First-principles data

Crystal & System & Theory & Remark & Nuclear quadrupole coupling constant C_Q of ¹⁷O [MHz] \\
\hline
amorphous form of InGaZnO$_4$ & O atom (bonded to 2 Ga and 1 Zn; 3.14 Å from the defect) at interstitial H (charge -1; as a hydroxyl; nearest metals Zn at 2.3 Å, In at 2.4 Å, Zn at 2.4 Å, Zn at 2.5 Å and Zn at 2.8 Å) & LAK on r²SCAN geometries & such values missed their lab check; a learned potential made the glass; it may ionize in a larger cell; metals trap two of the electrons, and in HSE06 such forms are almost never as stable as charge +1; includes a lasting rearrangement of the glass & 3.92 \\